crystal, space group, case, method, remark, result
Mg4Si4SeO11, "P1, no. 1", dopant pair: middle, DFT-HSE06, -, calculated gap between filled and empty levels 3.970 eV
CoSeBr, P-1, "Bi substituting for Se, 1 in 12", DFT (LDA), "doubtful: the moment doesn't fit the electron count, so bands are partly filled on this k-mesh", calculated gap between filled and empty levels 0.000 eV
Al2AsSb, P3m1, "neutral Sb vacancy (site 1 of 2), 32-atom cell", rev-vdW-DF2, -, calculated gap between filled and empty levels 0.000 eV
Ga2S2Te, I41md, "Ta substituting for Ga, 1 in 16", HISS, -, calculated gap between filled and empty levels 1.877 eV; net spin moment of the cell 2 μB; largest spin moment on one atom 1.139 μB
ZnMgO2, "C222, no. 21", "point defect Vac_Zn^{0} (site 1 of 2), supercell of 24 atoms", PBEsol+SOC, -, calculated gap between filled and empty levels 0.140 eV
phenacite-type Ge3N4, -, "point defect Ir_Ge, 1-in-18 replacement", DFT-PBEsol, -, calculated gap between filled and empty levels 0.181 eV
MgZnSnO4, Cm, -, optPBE-vdW, -, calculated gap between filled and empty levels 0.443 eV
AlGa5Sb6, "Pm, no. 6", "point defect Vac_Sb^{0} (site 6 of 6), supercell of 24 atoms", DFT-PBEsol, -, calculated gap between filled and empty levels 0.000 eV
ε-InSe, -, "point defect C_Se (site 1 of 2), 1-in-16 replacement", DFT-HSE06, -, calculated gap between filled and empty levels 0.623 eV
L12 SnPd3, -, "point defect Sc_Pd, 1-in-24 replacement", MS-PBEl, -, calculated gap between filled and empty levels 0.000 eV
Zn3HgSe2Te2, "R3m, no. 160", -, DFT-HSE06, -, calculated gap between filled and empty levels 0.505 eV
LaCu4In, F-43m, "Sr substituting for La, 1 in 4", optPBE-vdW, -, calculated gap between filled and empty levels 0.000 eV
AlGa7P2Sb6, "Cm, no. 8", "point defect Sn_Ga (site 4 of 7), 1-in-21 replacement", r2SCAN+D3(BJ)-ATM, "doubtful: the moment doesn't fit the electron count, so bands are partly filled on this k-mesh", calculated gap between filled and empty levels 0.000 eV
Ga4Cu3InO8, "Pmm2, no. 25", "point defect Pb_Ga (site 1 of 2), 1-in-8 replacement", PBEsol+D3(BJ), -, calculated gap between filled and empty levels 0.000 eV
Ga13Pb2As12Sb3, Cm, close pair, DFT-r2SCAN, -, calculated gap between filled and empty levels 0.000 eV
ZrSn3SSe7, P1, "Cl substituting for Se (site 1 of 7), 1 in 14", rVV10, -, calculated gap between filled and empty levels 0.000 eV
HgCd5Se3Te3, "P3m1, no. 156", "point defect S_Se (site 1 of 3), 1-in-9 replacement", DFT-PBEsol, -, calculated gap between filled and empty levels 0.000 eV
Zn4S3Te, R3m, "Bi substituting for Te (site 2 of 2), 1 in 6", DFT-HSE06, -, calculated gap between filled and empty levels 0.000 eV
Li4Cl3Br, "Pm-3m, no. 221", "point defect Vac_Li^{0} (next to 6 Cl), supercell of 32 atoms", DFT-HSE06, -, calculated gap between filled and empty levels 0.000 eV
PbSe2, "I4/mcm, no. 140", "point defect W_Pb, 1-in-8 replacement", DFT (LDA), -, calculated gap between filled and empty levels 0.000 eV
In6NP3As2, "Pm, no. 6", "point defect Sn_In (site 2 of 6), 1-in-12 replacement", DFT-r2SCAN, -, calculated gap between filled and empty levels 0.000 eV
MoWS4, "P-6m2, no. 187", "point defect S_W^{0}, supercell of 24 atoms", HSE06+D3(BJ), -, calculated gap between filled and empty levels 0.351 eV
In2NP, "P3m1, no. 156", "point defect C_P (site 1 of 2), 1-in-8 replacement", DFT (LDA), -, calculated gap between filled and empty levels 0.000 eV
alpha-UO3, "P-3m1, no. 164", "point defect Vac_U^{0}, supercell of 36 atoms", DD-r2SCANH, -, calculated gap between filled and empty levels 2.172 eV; net spin moment of the cell 6 μB; largest spin moment on one atom 0.652 μB